DFT results

| Crystal | Theory | Remark | Result |
|---|---|---|---|
| 4H-SiC, doped with 10^17.5 cm⁻³ Al, grown at 1500 °C with anion share 1 | VASP (PBEsol with hybrid band edges) | - | log₁₀(p/cm⁻³) 15.56; log10 of the number of compensating elementary charges per cm³ 12.22; supersaturation of the dopant -1.13 eV |
| crystal of WS2 with tantalum doping of 10^19.25 per cm³, thermally annealed at 425 °C following 800 °C growth at anion share 0.7 under hydrogen at 10^−3.5 bar | HSE06 defect energies with mass action | hydrogen from H2 or its compound with the anion, whichever gives it the lower chemical potential | log₁₀(p/cm⁻³) 17.99; solid solubility as log10(atoms/cm³) 20.52; supersaturation of the dopant -0.737 eV |